Calculated properties

Task: estimate the PBEsol result for amorphous Ti60N15O25 (melt-quenched) (remark: a learned potential made the glass).
Answer: typical N–N nearest-neighbor distance 2.94 angstrom, typical nearest-neighbor distance d_NN from N sites to O atoms 2.79 angstrom, typical nearest-neighbor distance d_NN from N sites to Ti atoms 1.99 angstrom, typical O–O nearest-neighbor distance 2.61 angstrom, typical nearest-neighbor distance d_NN from O sites to Ti atoms 1.98 angstrom and typical Ti–Ti nearest-neighbor distance 2.72 angstrom

Task: estimate the r²SCAN result for magnesium incorporated on the germanium sublattice in quartz-type GeO2 (net magnetization 1 μB (q = +1), 0 μB (q = 0)) (remark: it has rearranged away from the named sites; the same atoms are lower as another defect; from an extrapolated curve; such barriers missed their lab check, and real ones can be far lower).
Answer: classical barrier for hole capture at charge state 0 (configuration-coordinate diagram) 0.00 eV

Q: What does G0W0@r²SCAN + r²SCAN relaxation energies give for Re on C's site in Si2CN4 (Aea2) (remark: spin-orbit coupling matters here, and is left out; less sure for a partly filled d or f shell; an unsure finite-size correction; the carriers may be the host's own; a charge may not be stable; the host's gap may be too narrow; not converged with the cell's size; not checked against measurements)?
A: The transition level ε(3+/2+) measured from the VBM is 0.86 eV and the transition level ε(2-/3-) measured from the VBM is 5.47 eV.

Task: estimate the HSE06 ΔSCF on r²SCAN+rVV10 geometries result for a surface Hf atom (bonded to 6 O, and to P of the adsorbate; 1.1 Å below the adsorbate-free surface's top heavy atom) beside intact adsorbed PH3 on hydroxylated monoclinic HfO2(001), with 7.6 bridging OH per nm² (coverage 0.95 per nm²) (remark: its lab check passed, but had no case like this; less sure for a transition metal in a compound).
Answer: Hf 4f7/2 core-level shift with respect to the substrate line -0.04 eV

Q: What does DD-RSH-CAM give for tantalum incorporated on the germanium sublattice in ordered GeSe0.25S0.75 (P-1, No. 2) (ordered alloy, Wyckoff position 2i, coordinated by 3 S at an average distance of 2.44 Å) (remark: spin-orbit coupling matters here, and is left out; less sure for a partly filled d or f shell)?
A: The transition level ε(2+/+) measured from the VBM is 0.35 eV, the transition level ε(2+/+) measured down from the CBM is 1.22 eV, the transition level ε(+/0) measured from the VBM is 0.70 eV, the transition level ε(+/0) measured down from the CBM is 0.87 eV, the transition level ε(0/-) measured from the VBM is 1.16 eV and the transition level ε(0/-) measured down from the CBM is 0.41 eV.

Task: estimate the r²SCAN result for S on Al's site near Al on Ru's site in RuAl (Pm-3m, No. 221).
Answer: distance from the S defect atom to the nearest Al site of the perfect lattice 0.26 angstrom

Q: What does r²SCAN+rVV10 give for the β-Si3N4(10-10) surface bearing 4.5 NH2 and 4.5 NH per nm², with 1.5 HF per nm² adsorbed (in-plane supercell area: 1.32 nm2)?
A: The average Bader charge, before surface modification, on surface Si atoms that receive 1 added F is 3.21 e, the mean net atomic charge (Bader) after modification, surface Si with 1 added F neighbors is 3.26 e, the initial mean bond distance to back-bonded N neighbours, intact bonds, for surface Si that takes up 1 added F is 1.733 angstrom and the post-modification average Si–N back-bond distance (unbroken bonds) at surface Si sites with 1 added F is 1.708 angstrom.

Q: What does transition-state theory on PBEsol with r²SCAN+rVV10's prefactor give for one Na atom adsorbed on Si(111) with each topmost Si atom capped by a single H (remark: the same calculation in r2SCAN+rVV10 missed its lab check on barriers)?
A: The jump rate per path along the easiest diffusion direction at 25 °C is 4e+09 s⁻¹, the jump rate per path along the easiest diffusion direction at 100 °C is 1.5e+10 s⁻¹ and the jump rate per path along the easiest diffusion direction at 250 °C is 6.6e+10 s⁻¹.

Task: estimate the HSE06 (partly with r²SCAN force constants) + T-matrix and Boltzmann transport result for a vacancy on N's site in wurtzite InN (P63mc) (charge +1, no free-carrier scattering, 1e20 defects/cm³, averaged over directions) (remark: the same calculation in r2SCAN missed its lab check on dopants that give free carriers; the defect's scattering is probably a little low; a lower structure may have been missed; this charge state may not be the stable one).
Answer: lattice thermal conductivity (T = 300 K, boundary mean free path Λ_b = 20 nm) 9.60 W/(m K), lattice thermal conductivity (T = 300 K, boundary mean free path Λ_b = 100 nm) 17.9 W/(m K) and lattice thermal conductivity (T = 300 K, boundary mean free path Λ_b = 1000 nm) 27.4 W/(m K)

Q: What does r²SCAN+rVV10 on rev-vdW-DF2 geometries give for an ordered monolayer of the phosphonic acid C6H7O3P (R-PO(OH)2 → RPO3H* + H*, R = phenyl, H* on a surface anion) on clean hexagonal La2O3(0001) slab (Γ = 2.99 molecules nm⁻², 2/cell) (remark: this kind of calculation missed its lab check; such changes were mostly too negative; protons moved, so the layer isn't quite the equation's product; includes a rearrangement of the surface)?
A: The work function change upon coating (vacuum level shift, no band bending) is -0.55 eV.

Task: estimate the PBEsol on r²SCAN geometries result for an extra La atom in amorphous Cu50Ta50 (relaxed from the largest voids, mean over sites) (remark: the same calculation in r2SCAN missed its lab check; a learned potential made the glass; other atoms move most in some hops; single hops understate the barrier to diffusion).
Answer: min E_m (single hop) 1.33 eV

Task: estimate the DD-RSH-CAM result for lead incorporated on the aluminum sublattice in ordered Ga0.25Al0.75P (P-43m, No. 215) (alloy with an ordered atomic arrangement) (remark: spin-orbit coupling matters here, and is left out; a lower state may be missing; this method missed its lab check).
Answer: transition level ε(+/0) measured from the VBM 2.02 eV and transition level ε(+/0) measured down from the CBM 0.44 eV

Task: estimate the r²SCAN result for Cr at the bcc Mo Σ13 (510)[001] symmetric tilt boundary (solute at the most compressed Mo site of the GB, 1 atom per 0.76 nm²) (remark: this method missed its lab check).
Answer: energy of the segregated solute minus that of the solute on a substitutional site in bulk Mo -0.39 eV

Task: estimate the HSE06 result for C on N's site beside a vacancy of N in free-standing monolayer h-BN (remark: not checked against measurements).
Answer: pair binding energy for neutral pair from neutral constituents (positive means attraction) 2.32 eV

Q: What does r²SCAN molecular dynamics give for one impact of a neutral 25 eV He atom on bare (100) face of W (incidence along the surface normal, impact parameter 0.90 Å with respect to first-layer W and 1.31 Å with respect to W at 1.5 Å depth, surface temperature 0 K, depth counted downward from the top host atom) (remark: one trajectory, not a mean)?
A: The E_k(projectile) at t = 311.8 fs is 0.07 eV.

Task: estimate the HSE06 ΔSCF result for a Si atom (bonded to 3 O at 1.62 Å and 1 N at 1.67 Å; bonded to the added N; 3.2 Å into the amorphous SiO2 from the interface) at an O vacancy with added N (charge -1; 1.7 Å into the amorphous SiO2 from the interface) in a stack of atomistic model 2 of the all-amorphous SiO2-on-InGaZnO4 stack (remark: atoms' shifts narrowly missed their lab check; one small model of the interface; the frozen core made Si's shifts 12% too large in test molecules).
Answer: Si 2p chemical shift from the average binding energy in the bulk-like region of the amorphous SiO2 in the absence of the defect -1.36 eV

Task: estimate the r²SCAN result for an O atom (bonded to 3 In and 1 Zn; 3.26 Å from the defect) at an O vacancy (charge 0; the missing O was bonded to 2 In and 2 Zn; nearest metals In at 1.6 Å, Zn at 1.9 Å, In at 2.2 Å, Zn at 2.7 Å and In at 3.8 Å) in non-crystalline In-Zn oxide of metal composition In:Zn = 5:1 (remark: such values missed their lab check; a learned potential made the glass; it may ionize in a larger cell).
Answer: ¹⁷O C_Q -1.93 MHz and asymmetry parameter η of the electric field gradient tensor 0.84

Task: estimate the r²SCAN result for B on Ga's site next to a vacancy of Ga in wurtzite GaN (P63mc) (charge -1, C1 symmetry, local vibrational mode: the 4th highest of 6 found about its light atoms, in a phonon gap) (remark: its lab check passed, but had no case like this).
Answer: Δω_harm (¹¹B→¹⁰B at defect B) 4.4 cm-1

Q: What does PBEsol on r²SCAN geometries give for Li interstitial in a-Ru50Ti50 (inserted into the largest voids, then relaxed, average over sites) (remark: the same calculation in r2SCAN missed its lab check; a learned potential made the glass; some hops don't start from their lowest state; single hops understate the barrier to diffusion)?
A: The min E_m (single hop) is 0.79 eV.

Task: estimate the r²SCAN result for Cl replacing Si at the coincidence-lattice interface between Si-terminated NiSi2(111) and Ta-terminated TaN(0001) in the WC structure (solute at an Si site, 2.7 Å from the interface plane, 0.88 nm² of interface per solute atom, matching 7:12 surface unit cells, rotated 10.9°, TaN at -1% and -1% strain) (remark: not checked against measurements; an idealized interface, with no sites tried inside the TaN; the solute relaxes over 1 Å off that site).
Answer: segregation energy from substitutional solution in the NiSi2 bulk (negative when the solute is bound) -0.93 eV

Task: estimate the r²SCAN result for an In atom (with a share of the trapped electrons; neighbours O at 2.21, 2.22, 2.24, 2.29 and 2.49 Å; nearest metal In at 2.99 Å; 1.98 Å from the defect) at an O vacancy with one H 2.5 Å away (charge -1; as H on metal; the missing O was bonded to 3 In; the metals nearest to the vacant site are In at 1.7 Å, In at 2.0 Å, In at 2.5 Å, In at 3.3 Å and In at 4.0 Å) in amorphous In2O3 (remark: such values missed their lab check, which had only other elements; a learned potential made the glass; it may ionize in a larger cell; metals trap two of the electrons, and in HSE06 such forms are almost never as stable as charge +1).
Answer: ¹¹⁵In quadrupole coupling C_Q (eQV_zz/h) 202 MHz and asymmetry parameter η of the electric field gradient tensor 0.17

Q: What does r²SCAN give for scandium incorporated on the indium sublattice in ordered In0.125Al0.875N (Cm, No. 8) (alloy with an ordered atomic arrangement)?
A: The closest scandium–nitrogen distance, charge state +1 is 2.01 angstrom, the Δr(Sc) from the lattice site, q = +1 is 0.01 angstrom, the closest scandium–nitrogen distance, charge state 0 is 2.03 angstrom and the Δr(Sc) from the lattice site, q = 0 is 0.05 angstrom.

Task: estimate the r²SCAN result for polar orthorhombic (Pca21) HfO2 with uncompensated vacancies on 3.12% of the O sites ((001) film at -2% biaxial strain, Hf32O62 cell, lowest unconstrained path found for polarization reversal in 32 formula units) (remark: not checked against measurements; a path that begins at a vacancy wasn't tried).
Answer: polarization switching barrier 34.7 meV per formula unit

Task: estimate the binary-encounter-Bethe (BEB) theory on G0W0 levels//ωB97X-D3(BJ) result for gaseous GeMe3(dmp) (name: (3-dimethylaminopropyl)trimethylgermane) (remark: this method missed its lab check).
Answer: maximum total EI cross section 31.1 Å²